DFT results

crystal  system  theory  remark  result
Cl in a subsurface interstitial site below the Si-terminated (021) surface of C49-TiSi$_{2}$  axes a < c < b, 1.2 Cl atoms/nm², most stable site up to 2.37 Å deep  rev-vdW-DF2  this method missed its lab check on pure metals; the real surface would probably be partly covered by its own adatoms; metastable, as a structure with a displaced host atom lies over 1 eV lower  absorption energy (Cl taken from gaseous HCl minus ½ H2, negative if exothermic) 5.09 eV; energy relative to Cl on the surface 6.52 eV
O absorbed interstitially just under the (100) surface of Rh  most stable subsurface site at depths of 2.15 to 4.3 Å, 1.7 O per nm²  rev-vdW-DF2  this method missed its lab check on pure metals  absorption energy (O taken from gaseous H2O minus H2, negative if exothermic) 3.47 eV; energy relative to O on the surface 3.28 eV
subsurface interstitial N under the Si/Ti-terminated TiSi(210) surface  axes b < c < a, 1.0 N atoms/nm², most stable site 2.15 to 4.3 Å deep  BEEF-vdW on rescaled rev-vdW-DF2 geometries  the same calculation in rev-vdW-DF2 missed its lab check on pure metals  absorption energy (N taken from gaseous NH3 minus 3/2 H2, negative if exothermic) 1.14 eV; energy relative to N on the surface 1.36 eV
subsurface interstitial C under the Si-terminated ZrSi2(021) surface  axes c < a < b, 1.6 C atoms/nm², most stable site up to 2.58 Å deep  BEEF-vdW on rescaled rev-vdW-DF2 geometries  the same calculation in rev-vdW-DF2 missed its lab check on pure metals; a host atom moved far off its site  absorption energy (C taken from gaseous CH4 minus 2 H2, negative if exothermic) 2.19 eV; energy relative to C on the surface 0.66 eV